With BEEF-vdW on rev-vdW-DF2 geometries, we obtain for an ordered monolayer of the thiol C2H6S (R-SH → RS* + ½ H2, R = ethyl) on pristine (111) facet of Au (remark: this kind of calculation missed its lab check; without the metal adatoms that real thiolates bind; without the herringbone reconstruction) a most favourable monolayer density in terms of energy per molecule (of 3.92, 4.58 and 5.49) of 4.58 molecules/nm².
Calculations on a t-HfO₂ (112) slab in vacuum (P42/nmc, 5 cation layers) (indexed on a 3.6 × 3.6 × 5.2 Å cell, bare, held to its symmetry) with HSE06 on r2SCAN+rVV10 geometries (remark: this method missed its lab check; keeps its phase only while its symmetry is held; the k-mesh can miss a band edge) yield an ionisation energy I from bulk Ev (mean of top and bottom faces) of 7.35 eV.